First-principles data

| Crystal | Symmetry | Functional | Remark | Theoretical excess of the least direct gap over the band gap, by the optimally tuned hybrid [eV] | Tuned share of exact exchange at short range [%] | Spread of the Wannier function that it's tuned on [Å²] |
|---|---|---|---|---|---|---|
| LiHoSe₂ | No. 166 | an optimally tuned hybrid (PBE-based) | 4f levels left out | 1.35 | 36.3 | 2.53 |